DFT results

- Ga dangling bond (backed by three N) with added H near the interface of Al2O3 on Al0.25Ga0.75N(0001), distance from interface 1 0.8 Å, within Al$_{0.25}$Ga$_{0.75}$N, (0001) Ga-face in contact with Al$_{2}$O$_{3}$: TASK (remark: one site in one model; a lower structure may be missing; the passivant doesn't stay bonded at the defect; the defect moves or rebonds away from this site; the same calculation in HSE06 missed its lab check) E$_{t}$ − E$_{v}$ (+2/0), Al$_{0.25}$Ga$_{0.75}$N 0.92 eV